First-principles data

With PBEsol, we obtain for the band of the symmetric Si-C stretch of CH3 bonded to Si (mixed with the motion of the slab's own bonds; one mode per cell) at the reacting site after the step SiMe3(NMe2) → SiMe3* + NMe2* on dehydroxylated α-quartz SiO<sub>2</sub>(0001) with a siloxane-bridge termination (1.4 nm² cell) (remark: the product may have lower forms) a mean length of the stretching bonds of 1.864 Å.